| Crystal | Functional | Remark | Result |
|---|---|---|---|
| hexagonal C(0001)/MgI2(0001) | r2SCAN+rVV10 with HSE06 band edges | this method failed a lab check: a barrier's change between two metals on one substrate | Schottky barrier Φn 1.70 eV; Schottky barrier Φp 2.43 eV |
| Lu2O3(100)/Zr3GeO8(001) junction | r2SCAN+rVV10 | - | work of separation 2.05 J m-2; shortest distance across the interface 2.13 angstrom; interface dipole -0.166 eV |